Simulation summary

| formula | symmetry | theory | incompressibility [GPa] | experimental value |
|---|---|---|---|---|
| monoclinic Y-Sc-Ni compound YScNi | P21/m | r²SCAN | 72 | - |
| rhombohedral magnesium indium nitride (MgIn2N2) | R-3m | r2SCAN+rVV10 | 118 | - |
| orthorhombic SnS2 (stannic sulfide) | Fdd2 | r2SCAN+rVV10 | 16 | SnS2 (P-3m1): bulk modulus = 27.9 GPa |
| orthorhombic strontium titanium nitride (Sr7TiN6) | Pbcn | r²SCAN | 68 | - |
| tetragonal V-Pd compound VPd | P4/mmm | r²SCAN | 146 | - |
| Sr3La2Ge3O12 garnet | - | r²SCAN | 99 | - |
| Co8GaGe7 | R3 | r²SCAN | 164 | - |
| GeSi3O8 | P3221 | r²SCAN | 42 | - |